Simulation summary

| Compound | Space group | System | Method | Result |
|---|---|---|---|---|
| V₄AuC₂S | P6̄m2 | iron replacing vanadium (Fe_V) (site 2 of 2), 1 out of 16 | r2SCAN+rVV10 | density of states within about 0.4 eV of the Fermi level 0.680 states/eV per atom |
| BaSrZn₂ | R3m | neutral barium vacancy (VBa), simulation box of 28 atoms | DFT (PBEsol) | density of states within about 0.4 eV of the Fermi level 0.896 states/eV per atom |
| InAuNiSn (010) | C2/m | 6.2 Å thick film | DFT (PBEsol) | density of states within about 0.2 eV of the Fermi level 0.526 states/eV per atom |
| IrAg2Zn8 | Immm | Au substituting for Ag, 1 in 8 | DFT (PBEsol) | substitution energy -0.55 eV |